Computed values

Formula, Space group, Theory, max. atomic spin moment ms [μ_B]
C16H24Cl4CuN2, C2, LDA, 0.463